We ran SOGGA on the (010) surface of Au2ZnAl2 (Pmmn) (8.7 Å film) and found that its average DOS within approximately ±0.2 eV of the Fermi level is 0.346 states/eV per atom.
When the (110) surface of W3GeSi5 (I4mm) (9.1 Å film) is calculated with HISS, the work function is 4.36 eV.
When V_{O}× (next to 2 Si) in HfO8Si2Sn (Cmmm) (supercell size: 24 atoms, reference: pure elements) is calculated with DFT (r2SCAN), the energy of formation is 6.61 eV.
We ran DFT-PBEsol on Sn_{Fe} (next to 8 Fe) in Fe11Si5 (Pm-3m) (4.55% Sn doping) and found that its average DOS within approximately ±0.4 eV of the Fermi level is 0.715 states/eV per atom, its spin polarisation of the electronic states near the Fermi level is 35.07 %, its net spin magnetization integrated over the cell is 20.12 μB and its highest spin moment of any atom is 2.581 μB.